Computed values

| Formula | Symmetry | System | Functional | Remark | Result |
|---|---|---|---|---|---|
| SnSi6Ge7 | R3 | +1.6% biaxial strain in the (0001) plane | PBEsol | doubtful: the gap is so narrow that the bands may be inverted | harmonic mean of the directional hole effective masses 0.114 mₑ |
| Co2CS | Pmn21 | (010) in-plane biaxial strain of -1% | PBE | - | length of lattice vector a 2.735 Å; b lattice parameter 6.231 Å; crystallographic density Dx 6.111 g/cm³; nearest-neighbor distance averaged over all atoms 1.963 Å; minimum distance from C to its nearest neighbors 1.826 Å; longest C bond length in the first coordination shell 1.963 Å |
| Mo2SeTe3 | P-6m2 | (0001) in-plane biaxial strain of -2% | rev-vdW-DF2 | - | length of lattice vector a 3.406 Å; c-axis lattice parameter 27.89 Å; crystallographic density Dx 7.747 g/cm³; nearest-neighbor distance averaged over all atoms 2.660 Å; minimum distance from Mo to its nearest neighbors 2.554 Å; longest Mo bond length in the first coordination shell 2.718 Å |
| ZrSnSe3Te | P3m1 | - | PBE+D3(BJ) | - | crystallographic density Dx 6.097 g/cm³; nearest-neighbor distance averaged over all atoms 2.740 Å; length of lattice vector a 3.823 Å; c-axis lattice parameter 12.36 Å; average distance from the Zr site to its 6 nearest neighbors 2.794 Å |
| Y3Fe6Al2 | Im-3m | - | PBE | - | E_f -0.18 eV per atom |
| In4AuSb5 | R3m | - | PET-OMat-S (machine-learned potential) | - | E_f -0.05 eV per atom |
| GeSi3O8 | C2 | under uniaxial strain of -3% in the [001] direction | B3LYP | - | computed minimum direct band gap 6.943 eV |
| BaTi3O6 | R32 | - | PBE | - | magnetic moment per atom 0.20 Bohr magnetons per atom |
| rock-salt calcia | Fm-3m | (001) in-plane biaxial strain of +3% | r2SCAN+D3(BJ)-ATM | - | strain energy per atom 18.38 meV per atom; mean in-plane stress σ∥ (positive = tensile) 6.657 GPa |
| In3GaTeSe3 | Cm | under uniaxial strain of +2% in the [001] direction | LDA | - | strain energy per atom 2.009 meV per atom; axial stress under uniaxial loading (tensile positive) 1.109 GPa |
| Bi4SSe3Te2 | - | sheet | PBEsol | - | computed band gap Eg 0.70 eV |
| Mo2W3N5 | P-6m2 | - | rSCAN | - | electronic density of states near the Fermi level (within about 0.2 eV) 0.553 states/eV per atom |
| Ge7Si | Pmm2 | -3% biaxial strain in the (100) plane | Tersoff (force field) | - | atomic volume 21.3 Å3/atom |
| Ba3B6Ge2O16 | P-1 | (001) in-plane biaxial strain of +1% | PBEsol | - | length of lattice vector a 5.147 Å; b lattice parameter 7.722 Å; c-axis lattice parameter 8.605 Å; crystallographic density Dx 4.489 g/cm³; nearest-neighbor distance averaged over all atoms 1.603 Å; minimum distance from O to its nearest neighbors 1.345 Å |
| cubic Laves phase Au2Pb | - | ε_biax = +1.6% in the (001) plane, all other strains zero | PBEsol | without LO-TO splitting | ω_max(Γ) 171 cm⁻¹ |
| Sc4InN5 | I4/m | - | PBEsol | - | E_f -1.64 eV per atom |